First-principles data

barium aluminum nitride (Ba3Al2N4) (Pnna) by r²SCAN+rVV10 -> enthalpy of formation -1.19 eV/atom
NbMnPd6 (P4/mmm) by r²SCAN -> enthalpy of formation -0.45 eV/atom
copper titanium telluride (Cu4TiTe4) (R3m) by r²SCAN -> enthalpy of formation -0.35 eV/atom
zinc titanium oxide (Zn2TiO4) (P4322) by r²SCAN+rVV10 -> enthalpy of formation -2.40 eV/atom; vs lab value: formation enthalpy -1649.8 kJ/mol, or -2.4427 eV/atom (tetragonal, 298 K)
La3SnN (Pm-3m) by r²SCAN -> enthalpy of formation -1.15 eV/atom
hafnium titanium nitride (Hf2TiN3) (I4/mmm) by r²SCAN -> enthalpy of formation -1.92 eV/atom
Ba-Mg compound Ba6Mg7 (R-3m) by r²SCAN -> enthalpy of formation -0.02 eV/atom
scandium bromide (ScBr3) (R-3) by r²SCAN+rVV10 -> enthalpy of formation -1.96 eV/atom; vs lab value: formation enthalpy -179.4 kcal/mol (298 K)
Co-Ni compound Co7Ni5 (Pmm2) by r²SCAN -> enthalpy of formation 0.01 eV/atom
bismuth indium oxide (Bi2In3O8) (Pm) by r²SCAN -> enthalpy of formation -1.48 eV/atom
Y-In compound Y5In3 (P63/mcm) by r²SCAN -> enthalpy of formation -0.54 eV/atom
TaFeB (Pnma) by r²SCAN -> enthalpy of formation -0.56 eV/atom